DFT results

Formula & System & Functional & Total spin moment m$_s$ of the cell [μ_B] & Maximum site-projected spin moment [μ_B] \\
\hline
MgSnSi$_2$O$_6$ & neutral Mg antisite on the Si site ($\mathrm{Mg_{Si}}$) in a sheet, supercell size: 30 atoms & DFT-r2SCAN & 2 & 0.183 \\